Simulation summary

compound & system & theory & remark & log10 of the desorption rate constant in s⁻¹ at 200 °C & log10 of the desorption rate constant in s⁻¹ at 300 °C & log10 of the desorption rate constant in s⁻¹ at 400 °C \\
\hline
BH2I on Mo(321) & - & detailed balance with unit sticking on r²SCAN+rVV10//rev-vdW-DF2 & the same calculation in rev-vdW-DF2 missed its lab check on binding energies & -21.5 & -14.8 & -10.2 \\
SiHI3/C49-TiSi2(021) (Si-terminated, a < c < b) & - & detailed balance with unit sticking on optB88-vdW//rev-vdW-DF2 & the same calculation in rev-vdW-DF2 missed its lab check on binding energies & 10.0 & 11.1 & 11.9 \\
O2 on Ru(0001) & - & detailed balance with unit sticking on rev-vdW-DF2 & this method missed its lab check on binding energies; some starts fell apart, so it may be short-lived & 5.8 & 7.5 & 8.7 \\
RuO2 adsorbed on CsCl-type RuSi(110) with Ru/Si termination & - & detailed balance with unit sticking on RPBE//rev-vdW-DF2 & the same calculation in rev-vdW-DF2 missed its lab check on binding energies; the surface itself rearranges & -19.3 & -12.8 & -8.2 \\
SiH3Cl adsorbed on W(110) & - & detailed balance with unit sticking on RPBE//rev-vdW-DF2 & the same calculation in rev-vdW-DF2 missed its lab check on binding energies; some starts fell apart, so it may be short-lived & -5.4 & -1.5 & 1.1 \\
Al(CH2CHCH2)(N(CH3)2)2* on Al/Ir-terminated IrAl(110) & - & detailed balance with unit sticking on rev-vdW-DF2 & this method missed its lab check on binding energies & -15.4 & -8.9 & -4.4 \\
HCHO adsorbed on Hf/N-terminated HfN(100) & - & detailed balance with unit sticking on RPBE//rev-vdW-DF2 & the same calculation in rev-vdW-DF2 missed its lab check on binding energies; the program warned about an electronic state & -2.3 & 1.1 & 3.4 \\
Al(CH3)2F adsorbed on Al/Rh-terminated RhAl(110) & - & detailed balance with unit sticking on r²SCAN+rVV10//rev-vdW-DF2 & the same calculation in rev-vdW-DF2 missed its lab check on binding energies & -2.3 & 1.3 & 3.7 \\
cyclo[C(CHCH3)CHCHCHCH](ads) on NiAl(110), Al/Ni-terminated & - & detailed balance with unit sticking on optB88-vdW//rev-vdW-DF2 & the same calculation in rev-vdW-DF2 missed its lab check on binding energies & 5.5 & 7.8 & 9.3 \\
Co(iPr-dad)2 adsorbed on Si-terminated CoSi2(111) & iPr-dad: 1,4-diisopropyl-1,4-diazabutadiene & detailed balance with unit sticking on rev-vdW-DF2 & this method missed its lab check on binding energies & 5.4 & 8.0 & 9.7 \\
CoCp(CO)2 adsorbed on Co/Si-terminated CoSi(100) & - & detailed balance with unit sticking on r²SCAN+rVV10//rev-vdW-DF2 & the same calculation in rev-vdW-DF2 missed its lab check on binding energies; the slab's lower magnetic state isn't used & -7.7 & -3.2 & -0.1 \\
MoCl3 bound to the (001) face of β-Mo2N terminated by both molybdenum and nitrogen & - & detailed balance with unit sticking on r²SCAN+rVV10//rev-vdW-DF2 & the same calculation in rev-vdW-DF2 missed its lab check on binding energies; some starts fell apart, so it may be short-lived & -37.4 & -27.7 & -20.9 \\